Computed values

Q: What does r2SCAN+rVV10 give for polar orthorhombic Hf0.5Zr0.5O2 (space group Pca2_1) with 6.25% of the cations replaced by La and 6.25% by Ta (Hf14Zr14La2Ta2O64 SQS supercell, one configuration, matched to the polar phase's (001) plane at 0% biaxial strain, own lowest-energy orientation)?
A: The ECN(Ta) is 6.5, the mean interatomic distance from Ta to its bonded neighbors is 2.045 Å, the ECN(O) is 3.3 and the mean interatomic distance from O to its bonded neighbors is 2.137 Å.